First-principles data

Na2ZrCl6 (R-3) was studied in DFT (LDA), where its V/N equals 23.7 A^3/atom. Cs4TlBr5 (I4) (+1% biaxial strain in the (001) plane) was studied in DFT-r2SCAN, where its V/N equals 47.5 A^3/atom. Zn$_{2}$PtAg (Pmmm, #47) was studied in HISS, where its calculated bandgap energy equals 0.00 eV. Within DFT-PBEsol, Al$_{4}$BP$_{5}$ (R3m, #160) is found to have a lowest zone-centre optic mode frequency (negative when imaginary) of 70.21 cm⁻¹. ordered Cs$_{2}$Te$_{0.5}$Se$_{0.5}$S$_{2}$ (Cm, #8) was studied in DFT-PBEsol, where its longitudinal acoustic velocity (polycrystalline average) equals 2.504 km s⁻¹, its isotropic aggregate V$_{S}$ equals 1.443 km s⁻¹ and its Debye temperature from elastic constants equals 147.6 K. Within SCAN+rVV10, Cd$_{3}$BeS$_{3}$Te (P3m1, #156) (remark: doubtful: the gap is so narrow that the bands may be crossed or inverted) is found to have a calculated lowest direct band-gap energy E$_{dir}$ of 0.110 eV. Within DFT-r2SCAN, CdPb$_{3}$S$_{3}$Se (R3m, #160) (fixed MgPb$_{3}$S$_{3}$Se cell) is found to have a lowest zone-centre optic mode frequency (negative when imaginary) of 39.92 cm⁻¹. Within DFT-HSE06, MgCrBr$_{6}$ (R$\bar{3}$, #148) is found to have a net magnetic moment μ of 0.25 Bohr magnetons per atom. Within DFT-r2SCAN, Y$_{2}$SbTe (P4/mmm, #123) is found to have a crystallographic density D$_{x}$ of 6.002 g cm⁻³, a mean NN distance of 3.090 Å, a cell parameter a of 4.373 Å, a length of lattice vector c of 6.180 Å and a ⟨d⟩ from the Y site to its 6 NNs of 3.092 Å. Within rVV10, In2GaAl2P5 (R3m) (remark: doubtful: it includes the strain energy of another functional's geometry) is found to have an E$_{form}$ of -0.40 eV atom⁻¹. KLiPdCl$_{6}$ (P312, #149) (under biaxial strain of -0.8% in the (11$\bar{2}$0) plane) was studied in DFT-PBEsol, where its lowest zone-centre optic mode frequency (negative when imaginary) equals 36.82 cm⁻¹, its mean high-frequency relative permittivity equals 3.615 and its n$_{avg}$ (long-wavelength limit, mean over directions) equals 1.901. ZrNi$_{2}$Cu (I4/mmm, #139) was studied in DFT-r2SCAN, where its 300 K lattice-scattering resistivity in the basal plane equals 14.12 micro-ohm cm, its e-ph resistivity at 300 K (I ∥ c) equals 13.41 micro-ohm cm, its electron-phonon interaction constant lambda equals 0.222 and its electronic MFP λ$_{e}$ (T = 300 K) equals 10.07 nm. Within DFT-PBEsol, Ga$_{2}$S$_{2}$Te (I4$_{1}$md, #109) (under biaxial strain of +1.5% in the (110) plane) is found to have a V/N of 25.7 A^3/atom. CsYLuF7 (Amm2) was studied in DFT-r2SCAN, where its calculated lowest direct band-gap energy E$_{dir}$ equals 7.037 eV. Within BEEF-vdW, Ga4Se2Te3S (P1) is found to have a direction-averaged hole mass m$_{h}$ (harmonic mean) of 0.869 m_e and an excess enthalpy over a mechanical mixture of Imm2 Ga$_{2}$SeTe$_{2}$ and Imm2 Ga$_{2}$SeS$_{2}$ of 17.01 meV/atom. ordered Hg$_{0.5}$Zn$_{0.5}$SiBi$_{2}$ (I$\bar{4}$, #82) was studied in DFT-PBEsol, where its D(E) averaged from about 0.2 eV below to about 0.2 eV above E$_{F}$ equals 0.089 states/eV per atom, its G$_{VRH}$ equals 17.00 GPa, its polycrystalline Young's modulus (Hill) equals 45.17 GPa, its C$_{11}$ equals 59.33 GPa, its C$_{12}$ equals 36.49 GPa and its C$_{13}$ equals 36.65 GPa.